a (100)-oriented CsCNS surface (#62) (t_film = 12.3 Å) was studied in PBEsol, where its CBM depth below vacuum equals 1.38 eV.

Within PBE, a neutral Ti vacancy in Ti2GaAl (Pmmm) (32-atom cell) is found to have an avg. 1NN radial relaxation around the defect (+ outward, − inward) of -0.031 Å and a max. displacement of host atoms of 0.100 Å.

Within PBE+D3(BJ), a (11-20)-oriented Hg3S2Te surface (#156) (t_film = 6.6 Å) is found to have a valence band maximum below the vacuum level of 5.32 eV.

a (010)-oriented CrB-type NiZr surface (t_film = 19.7 Å) was studied in r2SCAN, where its γ_surf equals 1.66 J/m2.